Calculated properties

A neutral In vacancy in GaInN2 (P3m1) (36-atom cell) was studied in r2SCAN, where its net spin moment of the cell equals 3.001 μB and its largest spin moment on one atom equals 0.574 μB.
Within r2SCAN+rVV10, neutral antisite In on the Zr sublattice (InZr) (site 1 of 2) in rhombohedral ordered Sc$_{0.5}$In$_{0.5}$ZrN$_{2}$ (R3m) (supercell size: 32 atoms, reference: pure elements) (remark: doubtful: it includes the strain energy of another functional's geometry) is found to have a formation energy of 5.35 eV.
Within LDA, the (111) face of cubic ordered Mg$_{0.75}$Cd$_{0.25}$ (Pm$\bar{3}$m) (film thickness 7.5 Å) is found to have a work function of 4.05 eV.
monoclinic ordered AgAlSe$_{1.5}$S$_{0.5}$ (C2) was studied in PBEsol, where its electron effective mass equals 0.15 electron masses.